Simulation summary

Calculations on Mg5SSe4 (R3m) with DFT-HSE06 (remark: doubtful: it includes the strain energy of another functional's geometry) yield a ΔHf of -1.4 eV per atom. Calculations on YLaSi2 (Amm2) with DFT-PBEsol yield a ΔHf of -0.8 eV per atom. Calculations on Sr2Zr3O8 (C2/m) with MACE-MPA-0 (machine-learned potential) yield a ΔHf of -3.4 eV per atom. Calculations on La5Si (Cmmm) with r2SCAN+D3(BJ)-ATM yield a ΔHf of -0.2 eV per atom. With MS1, we obtain for NaGeAs (R3m) a ΔHf of -0.3 eV per atom. With SevenNet-0 (machine-learned potential), we obtain for CaSnSeO6 (P312) a ΔHf of -1.6 eV per atom. With OFR2, we obtain for HfW2N3 (R32) a ΔHf of -0.9 eV per atom. Calculations on Ir2Cu (I4/mmm) with DFT-HSE06 yield a ΔHf of 0.1 eV per atom. With RPA@PBEsol, we obtain for CuSi2 (P4/mmm) (remark: doubtful: it includes the strain energy of another functional's geometry) a ΔHf of 0.3 eV per atom. Calculations on Rh3Al5 (P4mm) with WC (remark: doubtful: it includes the strain energy of another functional's geometry) yield a ΔHf of -0.5 eV per atom. With DFT-r2SCAN, we obtain for Lu3SnC (Pm-3m) a ΔHf of -0.8 eV per atom. With mBEEF, we obtain for Cd3Zn4Se7 (R3m) (remark: doubtful: it includes the strain energy of another functional's geometry) a ΔHf of -0.7 eV per atom. Calculations on B2Ga2Al3P7 (R3m) with r2SCAN+D3(BJ) (remark: doubtful: it includes the strain energy of another functional's geometry) yield a ΔHf of -0.4 eV per atom. Calculations on Co2Cu2Al (I4/mmm) with DFT-HSE06 (remark: doubtful) yield a ΔHf of -0.1 eV per atom. With DFT (LDA), we obtain for magnesium boronitride (Mg3BN3) (P4/mmm) a ΔHf of -1.1 eV per atom. With rVV10, we obtain for SnGe5C2 (Cmm2) a ΔHf of 0.6 eV per atom. Calculations on CsRb2KS2 (P-4m2) with DFT-PBEsol yield a ΔHf of -1.0 eV per atom. With revTPSS, we obtain for BaPt2As2 (I4/mmm) (remark: doubtful: it includes the strain energy of another functional's geometry) a ΔHf of -0.7 eV per atom. Calculations on Sc2N (P-3m1) with DFT-HSE06 yield a ΔHf of -1.3 eV per atom. Calculations on MgCd2Sn (P4/mmm) with DFT-HSE06 (remark: doubtful: it includes the strain energy of another functional's geometry) yield a ΔHf of 0.0 eV per atom. With RPA@PBEsol, we obtain for CaVMnP2 (I-4m2) (remark: doubtful: it includes the strain energy of another functional's geometry) a ΔHf of -0.8 eV per atom. With r2SCAN+rVV10, we obtain for AuSn2Bi3 (Cc) a ΔHf of 0.1 eV per atom. In experiments on CdTiO3 (α), the formation enthalpy is -294.42 kcal/mol (298 K). Calculations on CdTiO3 (Cmc21) with DFT-r2SCAN yield a ΔHf of -2.4 eV per atom. With DFT-r2SCAN, we obtain for B7NSb6 (R3) a ΔHf of 0.4 eV per atom. With MACE-MPA-0 (machine-learned potential), we obtain for MgSiSb2 (Pna21) a ΔHf of 0.0 eV per atom. With mBEEF, we obtain for Ba3Si5 (P-62m) a ΔHf of -0.4 eV per atom. With MS2, we obtain for Nb2Zn (I4/mmm) a ΔHf of 0.0 eV per atom. Calculations on ScTaN2O (Fmm2) with DFT-r2SCAN yield a ΔHf of -2.0 eV per atom. With DFT-PBEsol, we obtain for Hf2Ta3VC6 (P-3m1) a ΔHf of -0.8 eV per atom. With DFT-HSE06, we obtain for LaZn5P (P4/mmm) a ΔHf of 0.0 eV per atom. With DFT-HSE06, we obtain for RbScTe2 (R-3m) a ΔHf of -1.4 eV per atom. With PET-OMat-S (machine-learned potential), we obtain for B3P2Sb (P3m1) a ΔHf of 0.0 eV per atom.